DFT results

Task: estimate the Boltzmann equation in r2SCAN+U result for Bi₂MgMnO₆ [P2₁/c] (temperature: 300, grain: 50).
Answer: mean fractional linewidth ⟨Γ/ω⟩ at T = 300 K from the r2SCAN+U phonon Boltzmann equation 4.59 % and relative contribution of phonon coherences to the lattice thermal conductivity at 300 K (BTE, r2SCAN+U) 41.11 %

Q: What does Boltzmann equation in r2SCAN+U give for CuMnVO₄ [Cmcm]?
A: The mean fractional linewidth ⟨Γ/ω⟩ at T = 300 K from the r2SCAN+U phonon Boltzmann equation is 22.23 %.

Q: What does Boltzmann equation in r2SCAN+U give for HfVO4 [P2/c] (temperature: 300, grain: 20)?
A: The mean fractional linewidth ⟨Γ/ω⟩ at T = 300 K from the r2SCAN+U phonon Boltzmann equation is 1.94 % and the relative contribution of phonon coherences to the lattice thermal conductivity at 300 K (BTE, r2SCAN+U) is 5.24 %.

Task: estimate the Boltzmann equation in r2SCAN+U result for Cu₂MgSiO₅ [C2/m] (temperature: 300).
Answer: mean fractional linewidth ⟨Γ/ω⟩ at T = 300 K from the r2SCAN+U phonon Boltzmann equation 2.36 % and relative contribution of phonon coherences to the lattice thermal conductivity at 300 K (BTE, r2SCAN+U) 7.05 %

Task: estimate the Boltzmann equation in r2SCAN+U result for Gd₃CuO₆ [P1̄] (temperature: 300).
Answer: mean fractional linewidth ⟨Γ/ω⟩ at T = 300 K from the r2SCAN+U phonon Boltzmann equation 2.55 % and relative contribution of phonon coherences to the lattice thermal conductivity at 300 K (BTE, r2SCAN+U) 12.73 %

Task: estimate the Boltzmann equation in r2SCAN+U result for inverse trirutile Cr₂MoO₆ (temperature: 300).
Answer: mean fractional linewidth ⟨Γ/ω⟩ at T = 300 K from the r2SCAN+U phonon Boltzmann equation 1.05 % and relative contribution of phonon coherences to the lattice thermal conductivity at 300 K (BTE, r2SCAN+U) 2.08 %

Q: What does Boltzmann equation in r2SCAN+U give for Ba2NiWO6 [Fm-3m] (temperature: 300)?
A: The mean fractional linewidth ⟨Γ/ω⟩ at T = 300 K from the r2SCAN+U phonon Boltzmann equation is 1.37 % and the relative contribution of phonon coherences to the lattice thermal conductivity at 300 K (BTE, r2SCAN+U) is 4.61 %.

Task: estimate the Boltzmann equation in r2SCAN+U result for LaMoO₃ [Pnma] (temperature: 300).
Answer: mean fractional linewidth ⟨Γ/ω⟩ at T = 300 K from the r2SCAN+U phonon Boltzmann equation 2.20 % and relative contribution of phonon coherences to the lattice thermal conductivity at 300 K (BTE, r2SCAN+U) 7.14 %

Task: estimate the Boltzmann equation in r2SCAN+U result for MgNi4O8 [R-3m] (temperature: 300).
Answer: mean fractional linewidth ⟨Γ/ω⟩ at T = 300 K from the r2SCAN+U phonon Boltzmann equation 0.57 % and relative contribution of phonon coherences to the lattice thermal conductivity at 300 K (BTE, r2SCAN+U) 0.91 %

Q: What does Boltzmann equation in r2SCAN+U give for NiTeO₄ [I4₁md] (temperature: 300)?
A: The mean fractional linewidth ⟨Γ/ω⟩ at T = 300 K from the r2SCAN+U phonon Boltzmann equation is 1.06 % and the relative contribution of phonon coherences to the lattice thermal conductivity at 300 K (BTE, r2SCAN+U) is 2.16 %.

Task: estimate the Boltzmann equation in r2SCAN+U result for Mg₅VO₆ [C2/m].
Answer: mean fractional linewidth ⟨Γ/ω⟩ at T = 300 K from the r2SCAN+U phonon Boltzmann equation 0.68 %

Q: What does Boltzmann equation in r2SCAN+U give for Li₅MoBr₈ [Cmmm]?
A: The mean fractional linewidth ⟨Γ/ω⟩ at T = 300 K from the r2SCAN+U phonon Boltzmann equation is 16.27 %.

Q: What does Boltzmann equation in r2SCAN+U give for Rb₂VO₃ [Cmce] (temperature: 300)?
A: The mean fractional linewidth ⟨Γ/ω⟩ at T = 300 K from the r2SCAN+U phonon Boltzmann equation is 5.63 % and the relative contribution of phonon coherences to the lattice thermal conductivity at 300 K (BTE, r2SCAN+U) is 17.86 %.

Task: estimate the Boltzmann equation in r2SCAN+U result for MgFeVMo₃O₁₄ [P1] (temperature: 300, grain: 50).
Answer: mean fractional linewidth ⟨Γ/ω⟩ at T = 300 K from the r2SCAN+U phonon Boltzmann equation 7.85 % and relative contribution of phonon coherences to the lattice thermal conductivity at 300 K (BTE, r2SCAN+U) 56.06 %

Q: What does Boltzmann equation in r2SCAN+U give for Ga2VO4 [P4122] (temperature: 300)?
A: The mean fractional linewidth ⟨Γ/ω⟩ at T = 300 K from the r2SCAN+U phonon Boltzmann equation is 0.87 % and the relative contribution of phonon coherences to the lattice thermal conductivity at 300 K (BTE, r2SCAN+U) is 1.84 %.

Task: estimate the Boltzmann equation in r2SCAN+U result for Li₄UO₅ [I4/m].
Answer: mean fractional linewidth ⟨Γ/ω⟩ at T = 300 K from the r2SCAN+U phonon Boltzmann equation 11.62 %

Task: estimate the Boltzmann equation in r2SCAN+U result for MgCoO2 [P4/mmm] (temperature: 300).
Answer: mean fractional linewidth ⟨Γ/ω⟩ at T = 300 K from the r2SCAN+U phonon Boltzmann equation 1.32 % and relative contribution of phonon coherences to the lattice thermal conductivity at 300 K (BTE, r2SCAN+U) 1.11 %

Task: estimate the Boltzmann equation in r2SCAN+U result for Au₂V₂O₇ [P1̄].
Answer: mean fractional linewidth ⟨Γ/ω⟩ at T = 300 K from the r2SCAN+U phonon Boltzmann equation 13.32 %

Task: estimate the Boltzmann equation in r2SCAN+U result for CuTi2O5 [C2/c] (temperature: 300, grain: 1).
Answer: mean fractional linewidth ⟨Γ/ω⟩ at T = 300 K from the r2SCAN+U phonon Boltzmann equation 2.97 % and relative contribution of phonon coherences to the lattice thermal conductivity at 300 K (BTE, r2SCAN+U) 15.28 %

Task: estimate the Boltzmann equation in r2SCAN+U result for double perovskite Ba₂NiMoO₆ (temperature: 300, grain: 20).
Answer: mean fractional linewidth ⟨Γ/ω⟩ at T = 300 K from the r2SCAN+U phonon Boltzmann equation 1.49 % and relative contribution of phonon coherences to the lattice thermal conductivity at 300 K (BTE, r2SCAN+U) 4.72 %

Q: What does Boltzmann equation in r2SCAN+U give for TiVO₃ [R3̄] (temperature: 300)?
A: The mean fractional linewidth ⟨Γ/ω⟩ at T = 300 K from the r2SCAN+U phonon Boltzmann equation is 1.33 % and the relative contribution of phonon coherences to the lattice thermal conductivity at 300 K (BTE, r2SCAN+U) is 2.20 %.

Task: estimate the Boltzmann equation in r2SCAN+U+rVV10 result for Mg₂MnF₆ [P4₂/mnm] (temperature: 300, grain: 20).
Answer: mean fractional linewidth ⟨Γ/ω⟩ at T = 300 K from the r2SCAN+U phonon Boltzmann equation 1.82 % and relative contribution of phonon coherences to the lattice thermal conductivity at 300 K (BTE, r2SCAN+U) 7.94 %

Task: estimate the Boltzmann equation in r2SCAN+U result for La₄MgMo₂O₁₂ [C2/m] (temperature: 300).
Answer: mean fractional linewidth ⟨Γ/ω⟩ at T = 300 K from the r2SCAN+U phonon Boltzmann equation 8.50 %

Task: estimate the Boltzmann equation in r2SCAN+U result for Mn2CrSbO6 [R3] (temperature: 300).
Answer: mean fractional linewidth ⟨Γ/ω⟩ at T = 300 K from the r2SCAN+U phonon Boltzmann equation 1.58 % and relative contribution of phonon coherences to the lattice thermal conductivity at 300 K (BTE, r2SCAN+U) 2.53 %